Ir2Si [Pnma] by optB86b-vdW -> calculated bandgap 0.00 eV
ordered BeHg0.5Zn0.5S2(010) surface [Cm], 7.3 Å film by r2SCAN meta-GGA -> calculated bandgap 2.69 eV
Pd3ZnIn2 [P4/mmm], (101) surface, 12.0 Å film by HSE06 hybrid DFT -> calculated bandgap 0.00 eV
Mg2RhAu [Fm-3m] by DFT-LDA -> calculated bandgap 0.00 eV
ZnTi5Sb2 [I4/mcm] by r2SCAN+SOC -> calculated bandgap 0.00 eV
Ba2SrCa [P4mm] by DFT (PBEsol) -> calculated bandgap 0.00 eV
SnHfGe2O8(010) surface [Imm2], 9.9 Å film by HISS -> calculated bandgap 4.49 eV
B2NP [Pmc21] by HSE06 hybrid DFT -> calculated bandgap 1.69 eV
CuY2O4 [Cmce] by HSE06 hybrid DFT -> calculated bandgap 0.00 eV
InNiRbCl6(11-20) surface [P312], 9.5 Å film by HSE06 hybrid DFT -> calculated bandgap 3.88 eV
MoV2Ti(110) surface [Fm-3m], 4.3 Å film by HSEsol -> calculated bandgap 0.00 eV
AgAuPd(100) surface [C2], 9.2 Å film by r2SCAN meta-GGA -> calculated bandgap 0.00 eV
Al5Ni(110) surface [P4/mmm], 9.9 Å film by HISS -> calculated bandgap 0.00 eV
ZrLaSi(100) surface [P4/nmm], 4.3 Å film by r2SCAN meta-GGA -> calculated bandgap 0.00 eV
Zn2RuHf3(110) surface [P4/mmm], 9.1 Å film by HSE06 hybrid DFT -> calculated bandgap 0.00 eV
NbTiO4(110) surface [I41md], 4.7 Å film by HISS -> calculated bandgap 0.00 eV